Q: What does r2SCAN meta-GGA give for AuPt$_8$B$_5$ (C2/m, monoclinic)?
A: The Pt 5d PDOS at E$_F$ (states/eV/Pt atom) is 0.15, the Au 5d PDOS at E$_F$ (states/eV/Au atom) is 0.055 and the B 2p PDOS at E$_F$ (states/eV/B atom) is 0.14.

Q: What does r2SCAN+rVV10 give for PbAgK$_2$Cl$_5$ (Cmc2$_1$, orthorhombic)?
A: The principal EFG component V$_{zz}$ at the Ag site is 10.5 ×10²¹ V/m², the asymmetry parameter η of the Ag EFG tensor is 0.46, the principal EFG component V$_{zz}$ at the Pb site is 5.20 ×10²¹ V/m² and the asymmetry parameter η of the Pb EFG tensor is 0.65.